Computed values

When Sr2LuCrO6 (C2/m) is calculated with r2SCAN+U, the average partial charge on strontium by Bader partitioning is 1.62 e, the average partial charge on lutetium by Bader partitioning is 2.15 e, the average partial charge on chromium by Bader partitioning is 2.24 e and the average partial charge on oxygen by Bader partitioning is -1.27 e.
We ran r2SCAN on orthorhombic MgPt3Zn2 (Cmmm, #65) and found that its average partial charge on magnesium by Bader partitioning is 1.63 e, its average partial charge on platinum by Bader partitioning is -0.96 e and its average partial charge on zinc by Bader partitioning is 0.63 e.
When hexagonal Mg14FeBi (P-6m2, #187) is calculated with r2SCAN, the average partial charge on iron by Bader partitioning is -3.73 e and the average partial charge on bismuth by Bader partitioning is -2.57 e.
We ran r2SCAN+rVV10 on tetragonal TlHCl2 (I4/mcm, #140) and found that its average partial charge on thallium by Bader partitioning is 0.76 e, its average partial charge on hydrogen by Bader partitioning is 0.43 e and its average partial charge on chlorine by Bader partitioning is -0.59 e.